Computed values

Compound & Space group & Case & Functional & Remark & Result \\
\hline
Cu$_{15}$O$_8$ & R$\bar{3}$m, no. 166 & - & r2SCAN+U+rVV10 & - & computed energy gap 0.00 eV \\
HoPSe$_4$ & P$\bar{1}$, no. 2 & - & r2SCAN+rVV10 & 4f moments left out & magnetic moment 0.00 μB/atom \\
silver aluminium oxide & Pna2$_1$, no. 33 & (210) slab & DFT (r2SCAN) & may be polar & surface formation energy 1.32 J/m² \\
Ir$_2$Gd$_3$Te & Pmn2$_1$, no. 31 & - & r2SCAN+rVV10 & - & K$_0$ 91 GPa \\
Ca17AgMo5TcO36 & P1 & - & DFT (r2SCAN) & - & mean atomic volume 13.8 Å3/atom \\
Cd$_3$MgLi$_6$Sb$_2$O$_{12}$ & P2, no. 3 & - & DFT (r2SCAN) & - & K$_0$ 107 GPa \\
Zr$_3$KN$_4$ & R$\bar{3}$m, no. 166 & - & DFT (r2SCAN) & - & K$_0$ 156 GPa \\
HfNiGe & Pnma & - & r2SCAN+rVV10 & - & mean atomic volume 14.9 Å3/atom \\
Th3N3BrF2 & R-3m & - & r2SCAN+rVV10 & - & magnetic moment 0.00 μB/atom \\
MoK$_3$O$_5$ & P3m1, no. 156 & - & r2SCAN+U & - & K$_0$ 30 GPa \\
ScNiBa$_3$SiO$_4$ & P4/nmm, no. 129 & - & r2SCAN+rVV10 & - & elastic shear modulus 42 GPa; Young modulus 109 GPa \\
L12 Pt$_3$Sc & Pm$\bar{3}$m, no. 221 & - & revTPSS & - & magnetic moment 0.00 μB/atom \\
SnMgCa$_3$Te$_5$ & P3m1, no. 156 & - & G0W0 with spin-orbit coupling & - & computed energy gap 1.48 eV \\
Sc$_5$CoS$_4$ & I4/m, no. 87 & - & DFT (r2SCAN) & - & mean atomic volume 18.2 Å3/atom \\
Co$_2$Ni$_3$BaO$_{10}$ & C2/m, no. 12 & - & r2SCAN+U+rVV10 & - & ΔH$_f$ -1.23 eV/atom \\
TaCaN$_2$ & P6$_3$/mmc, no. 194 & - & DFT (r2SCAN) & - & density 8.64 g/cc; energy relative to competing phases 74 meV/atom; cohesive energy per atom 6.28 eV/atom; electronic DOS g(E$_F$) 0.28 per eV per atom \\